{"compound": "Li2AuP", "space_group": "P63/mmc", "system": "-1.2% biaxial strain in the (0001) plane", "method": "MACE-MPA-0 (machine-learned potential)", "frequency of the lowest Γ-point optical mode (negative values denote imaginary frequencies) [cm⁻¹]": -34.72}
{"compound": "Sb2Te3", "system": "sheet", "method": "PBEsol", "frequency of the lowest Γ-point optical mode (negative values denote imaginary frequencies) [cm⁻¹]": 48.18}
{"compound": "2H-tungsten disulfide", "space_group": "P63/mmc", "method": "LDA", "frequency of the lowest Γ-point optical mode (negative values denote imaginary frequencies) [cm⁻¹]": 28.57}
{"compound": "ordered Si0.5Sn0.5", "space_group": "R-3m", "method": "PET-OMat-S (machine-learned potential)", "frequency of the lowest Γ-point optical mode (negative values denote imaginary frequencies) [cm⁻¹]": 48.52}
{"compound": "AlBBiPd6", "space_group": "P-6", "method": "PET-OMat-S (machine-learned potential)", "frequency of the lowest Γ-point optical mode (negative values denote imaginary frequencies) [cm⁻¹]": 56.28}
{"compound": "zirconium silicon sulfide", "space_group": "P4/nmm", "system": "(001)-plane biaxial strain: +1%", "method": "r²SCAN", "frequency of the lowest Γ-point optical mode (negative values denote imaginary frequencies) [cm⁻¹]": 130.1}
{"compound": "CoNiRu2Si8", "space_group": "P2/m", "method": "PET-OMat-S (machine-learned potential)", "frequency of the lowest Γ-point optical mode (negative values denote imaginary frequencies) [cm⁻¹]": -117.3}
{"compound": "NbP", "space_group": "I41md", "method": "PBE", "frequency of the lowest Γ-point optical mode (negative values denote imaginary frequencies) [cm⁻¹]": 179.5}